* paraelectric SbSI, I-site Se, 1/8 substitution: LDA (remark: doubtful: it includes the strain energy of another functional's geometry) substitution energy 1.95 eV
* CoSi, (001) slab, about 9 Å thick, with iron in place of the outermost cobalt: PBEsol mean distance to the nearest neighbour 2.287 Å, height between the outermost atoms 7.339 Å, distance from a replaced site to the nearest atom of the rest of the film 2.283 Å
* LuInO3(10-11) in R-3, rhombohedral, film 9.2 angstroms in thickness: r²SCAN surface energy 1.95 J/m2
* ordered Ge0.5Si0.5O2(001) in P2_1/c, monoclinic, film 7.1 angstroms in thickness: r²SCAN ionization energy 7.57 eV
* Al4As3Sb in Cm, neutral Al vacancy (site 4 of 4), under +1.2% of biaxial strain in the (10-10) plane (on the ordered crystal's own axes), 32-atom cell: PBEsol mean outward shift of the defect site's first shell of neighbours -0.190 Å, largest shift of a host atom 0.465 Å
* cubic double perovskite Ba2YRuO6, Y-site Ca, 1/4 substitution: PBEsol (remark: doubtful: the moment doesn't fit the electron count, so bands are partly filled on this k-mesh) net spin moment of the cell 8.028 μB, largest spin moment on one atom 1.571 μB
* In2AlSb3 in I-4m2, tetragonal: rSCAN computed band gap 0.57 eV
* Pb3SSe2 in Immm, orthorhombic: r²SCAN formation energy -0.67 eV/atom